Within scalar-relativistic ωB97M-V, the boron–zirconium neutral-atom pair in isolation (lowest-lying state found, measured from the free-atom dissociation limit) (remark: not checked against measurements) is found to have an interaction energy (1.5 Å apart) of 0.493 eV, an interaction energy (1.6 Å apart) of -0.875 eV and an interaction energy (1.8 Å apart) of -1.962 eV.
Within scalar-relativistic CCSD(T), the carbon–niobium neutral-atom pair in isolation (lowest-lying state found, measured from the free-atom dissociation limit) (remark: not checked against measurements) is found to have an interaction energy (1.5 Å apart) of -4.217 eV.
the rubidium–niobium neutral-atom pair in isolation (lowest-lying state found, measured from the free-atom dissociation limit) was studied in scalar-relativistic ωB97M-V (remark: not checked against measurements), where its interaction energy (0.3 Å apart) equals 9465.6 eV, its interaction energy (0.35 Å apart) equals 6314.3 eV, its interaction energy (0.4 Å apart) equals 4431.7 eV, its interaction energy (0.45 Å apart) equals 3231.7 eV, its interaction energy (0.5 Å apart) equals 2312.0 eV and its interaction energy (0.6 Å apart) equals 1256.0 eV.
Within scalar-relativistic MP2, an isolated pair of neutral In and Ba atoms (lowest electronic state found, relative to the separate atoms) (remark: not checked against measurements) is found to have an interaction energy (1 Å apart) of 308.3 eV, an interaction energy (1.1 Å apart) of 200.6 eV, an interaction energy (1.2 Å apart) of 134.2 eV, an interaction energy (1.3 Å apart) of 91.95 eV, an interaction energy (1.4 Å apart) of 64.15 eV and an interaction energy (1.5 Å apart) of 45.26 eV.
Within scalar-relativistic ωB97M-V, an isolated pair of neutral Ni and Rh atoms (lowest electronic state found, relative to the separate atoms) (remark: not checked against measurements) is found to have an interaction energy (1.3 Å apart) of 25.95 eV, an interaction energy (1.4 Å apart) of 15.19 eV, an interaction energy (1.5 Å apart) of 8.428 eV, an interaction energy (1.6 Å apart) of 4.111 eV, an interaction energy (1.8 Å apart) of 0.044 eV and an interaction energy (2 Å apart) of -1.241 eV.
an isolated pair of neutral Si and Rh atoms (lowest electronic state found, relative to the separate atoms) was studied in scalar-relativistic CCSD(T) (remark: not checked against measurements), where its interaction energy (0.5 Å apart) equals 1178.4 eV, its interaction energy (0.6 Å apart) equals 672.5 eV, its interaction energy (0.7 Å apart) equals 407.5 eV, its interaction energy (0.8 Å apart) equals 254.3 eV, its interaction energy (0.9 Å apart) equals 158.7 eV and its interaction energy (1 Å apart) equals 96.69 eV.
Within scalar-relativistic LDA, the lithium–silver neutral-atom pair in isolation (lowest-lying state found, measured from the free-atom dissociation limit) (remark: not checked against measurements) is found to have an interaction energy (0.1 Å apart) of 9483.7 eV, an interaction energy (0.125 Å apart) of 6531.1 eV, an interaction energy (0.15 Å apart) of 4737.1 eV, an interaction energy (0.2 Å apart) of 2796.4 eV, an interaction energy (0.25 Å apart) of 1809.9 eV and an interaction energy (0.3 Å apart) of 1213.0 eV.
Within scalar-relativistic ωB97M-V, the rhodium–indium neutral-atom pair in isolation (lowest-lying state found, measured from the free-atom dissociation limit) (remark: not checked against measurements) is found to have an interaction energy (0.8 Å apart) of 603.3 eV, an interaction energy (0.9 Å apart) of 374.3 eV, an interaction energy (1 Å apart) of 241.3 eV, an interaction energy (1.1 Å apart) of 157.2 eV, an interaction energy (1.2 Å apart) of 102.7 eV and an interaction energy (1.3 Å apart) of 66.74 eV.